Task: estimate the r2SCAN result for an additional Ar atom in a-MoN (mean over cells, most stable site half filled in equilibrium with ideal Ar gas) (remark: not checked against measurements; the glass itself settled at a site, which makes this unsure; a most stable site has a host atom moved to another place, and a lower one may have been missed; a site's energy may be too low, if the glass itself settled; a learned potential made the glass).
Answer: base-10 logarithm of the gas pressure in bar at 25 °C 65.9, base-10 logarithm of the gas pressure in bar at 100 °C 54.0 and base-10 logarithm of the gas pressure in bar at 400 °C 32.8

Task: estimate the r2SCAN result for an additional F atom in a-Ta₅₀N₃₂O₁₈ (in equilibrium with ideal F₂(g), most favorable site 50% filled, mean across cells) (remark: not checked against measurements; a site's energy may be too low, if the glass itself settled; a cell of the glass isn't fully settled; a most stable site has a host atom moved to another place, and a lower one may have been missed; a learned potential made the glass).
Answer: base-10 logarithm of the gas pressure in bar at 25 °C -143.1, base-10 logarithm of the gas pressure in bar at 100 °C -112.6 and base-10 logarithm of the gas pressure in bar at 400 °C -58.6

Task: estimate the RPBE on rescaled r2SCAN geometries result for an extra N atom in amorphous Ta50C25N25 (mean over cells, most stable site half filled in equilibrium with ideal N2 gas) (remark: not checked against measurements; a most stable site has a host atom moved to another place, and a lower one may have been missed; a cell of the glass isn't fully settled; a learned potential made the glass).
Answer: base-10 logarithm of the gas pressure in bar at 25 °C -35.0, base-10 logarithm of the gas pressure in bar at 100 °C -26.1 and base-10 logarithm of the gas pressure in bar at 400 °C -10.5